Calculated properties

PBE+D3(BJ) predicts that a neutral S vacancy (next to 3 Sn) in TiSn2S4Se2 [P-3m1] (36-atom cell) has an average outward relaxation of the first-neighbor shell around the defect of -0.022 Å and a maximum displacement of a host atom from its unrelaxed position of 0.172 Å. DFT (PBEsol) predicts that neutral antisite Zr on the Hf sublattice (Zr_Hf) in ordered Hf0.5Zr0.5N [I4_1/amd] (supercell of 32 atoms) has an average outward relaxation of the first-neighbor shell around the defect of 0.034 Å and a maximum displacement of a host atom from its unrelaxed position of 0.036 Å. DFT (PBE) gives a neutral vacancy on the Sb sublattice (V_Sb) in anti-Th3P4-type La4Sb3 (supercell of 28 atoms) an average outward relaxation of the first-neighbor shell around the defect of 0.044 Å and a maximum displacement of a host atom from its unrelaxed position of 0.093 Å. rVV10 predicts that a neutral vacancy on the Te sublattice (V_Te) (site 3 of 3) in WMoSTe3 [P3m1] (supercell of 24 atoms) has an average outward relaxation of the first-neighbor shell around the defect of -0.093 Å and a maximum displacement of a host atom from its unrelaxed position of 0.115 Å.